DFT results

Calculations on In3GaSbAs3 (Pm, monoclinic) with GGA-PBEsol (remark: doubtful: the cell and its end members may not have kept one structure) yield a mixing enthalpy with respect to Amm2 In3GaAs4 and Amm2 In3GaSb4 of 12.78 meV per atom.